Simulation summary

cubic Ir3Ge7 (iridium germanide) (space group Im-3m) was studied in r2SCAN, where its interband ε2 at 3 eV equals 24 and its interband ε2 at 5 eV equals 13.
tetragonal LaAuIn6 intermetallic (space group P4/mmm) was studied in r2SCAN, where its interband ε2 at 3 eV equals 16 and its interband ε2 at 5 eV equals 3.9.
orthorhombic Hf2TiN (hafnium titanium nitride) (space group Immm) was studied in r2SCAN, where its interband ε2 at 0.5 eV equals 18, its interband ε2 at 0.75 eV equals 21, its interband ε2 at 1 eV equals 25, its interband ε2 at 1.25 eV equals 28, its interband ε2 at 1.5 eV equals 27 and its interband ε2 at 2 eV equals 23.
hexagonal LiPd6Si4 (lithium palladium silicide) (space group P-6m2) was studied in r2SCAN, where its interband ε2 at 3 eV equals 15 and its interband ε2 at 5 eV equals 6.4.
monoclinic MgAgZn3 intermetallic (space group P21/m) was studied in r2SCAN, where its interband ε2 at 0.5 eV equals 108, its interband ε2 at 0.75 eV equals 70, its interband ε2 at 1 eV equals 47, its interband ε2 at 1.25 eV equals 42, its interband ε2 at 1.5 eV equals 33 and its interband ε2 at 2 eV equals 24.
Within r2SCAN, Yb2CuGe6 (space group Amm2) is found to have an interband ε2 at 0.5 eV of 103, an interband ε2 at 0.75 eV of 75, an interband ε2 at 1 eV of 46, an interband ε2 at 1.25 eV of 31, an interband ε2 at 1.5 eV of 29 and an interband ε2 at 2 eV of 20.
trigonal Mg10ZnIn6 intermetallic (space group P-31m) was studied in r2SCAN, where its interband ε2 at 0.5 eV equals 170, its interband ε2 at 0.75 eV equals 72, its interband ε2 at 1 eV equals 54, its interband ε2 at 1.25 eV equals 41, its interband ε2 at 1.5 eV equals 34 and its interband ε2 at 2 eV equals 17.
Within r2SCAN, cubic La5Ru3Ga2 intermetallic (space group I213) is found to have an interband ε2 at 0.5 eV of 50, an interband ε2 at 0.75 eV of 41, an interband ε2 at 1 eV of 29, an interband ε2 at 1.25 eV of 30, an interband ε2 at 1.5 eV of 31 and an interband ε2 at 2 eV of 26.
Within r2SCAN, orthorhombic CaPdZn2 intermetallic (space group Pnma) is found to have an interband ε2 at 0.5 eV of 72, an interband ε2 at 0.75 eV of 53, an interband ε2 at 1 eV of 36, an interband ε2 at 1.25 eV of 27, an interband ε2 at 1.5 eV of 21 and an interband ε2 at 2 eV of 14.
Within r2SCAN, hexagonal SrRh6SiAs3 (space group P-6m2) is found to have an interband ε2 at 3 eV of 15 and an interband ε2 at 5 eV of 7.6.
Within r2SCAN, tetragonal Ba2Pt4Sn3Bi intermetallic (space group P-4m2) is found to have an interband ε2 at 3 eV of 7.2 and an interband ε2 at 5 eV of 7.4.
Within r2SCAN, YNi6Ge4 (space group P-6m2) is found to have an interband ε2 at 3 eV of 13 and an interband ε2 at 5 eV of 10.
Within r2SCAN, tetragonal NiRh4CuGa2 intermetallic (space group P4/mmm) is found to have an interband ε2 at 3 eV of 14 and an interband ε2 at 5 eV of 6.1.
cubic Hf3Zn3N (hafnium zinc nitride) (space group Fd-3m) was studied in r2SCAN, where its interband ε2 at 3 eV equals 8.5 and its interband ε2 at 5 eV equals 9.8.
Within r2SCAN, hexagonal Mg3PtAl3Si2 (magnesium platinum aluminum silicide) (space group P-62m) is found to have an interband ε2 at 0.5 eV of 4.0, an interband ε2 at 0.75 eV of 15, an interband ε2 at 1 eV of 19, an interband ε2 at 1.25 eV of 15, an interband ε2 at 1.5 eV of 21 and an interband ε2 at 2 eV of 34.
Within r2SCAN, cubic MgRuIrSb (magnesium ruthenium iridium antimonide) (space group F-43m) is found to have an interband ε2 at 0.5 eV of 29, an interband ε2 at 0.75 eV of 63, an interband ε2 at 1 eV of 34, an interband ε2 at 1.25 eV of 28, an interband ε2 at 1.5 eV of 22 and an interband ε2 at 2 eV of 18.